First-principles data

Compound & Symmetry & Functional & Formation enthalpy [eV per atom] \\
\hline
CuNiAuO$_4$ & Imma & r2SCAN+U & -0.5 \\
Y$_2$PtZn$_{16}$ & R3m & r²SCAN & -0.3 \\
CoRh2F11 & Iba2 & r2SCAN+U+rVV10 & -1.7 \\
Mn$_4$CrF$_{10}$ & R$\bar{3}$m & r2SCAN+U & -2.8 \\
BaCm2Si2S8 & Cc & r²SCAN & -1.7 \\
C$_{18}$H$_{18}$Cu$_3$N$_{18}$Na$_2$O$_6$ & P$\bar{1}$ & r2SCAN+rVV10 & -0.1 \\
Hf$_2$RuPt$_5$ & Pbam & r²SCAN & -1.0 \\
CaZnGe & P6$_3$/mmc & r²SCAN & -0.6 \\
Th$_4$Pt$_3$Au & Imm2 & r²SCAN & -1.1 \\
Sn4AsSe7 & Cm & r2SCAN+rVV10 & -0.3 \\
Ca$_3$Zn$_2$In$_4$ & C2/m & r²SCAN & -0.5 \\
Ca$_2$Ag$_3$Al$_5$ & Ibam & r²SCAN & -0.3 \\
LaAg$_4$Al & Cmmm & r²SCAN & -0.3 \\
Ti$_{20}$Ge$_9$Sb$_3$ & Pm & r²SCAN & -0.7 \\
GeBr2 & Cmce & r2SCAN+rVV10 & -0.5 \\
Mg$_5$PdAl & P4/mmm & r²SCAN & -0.2 \\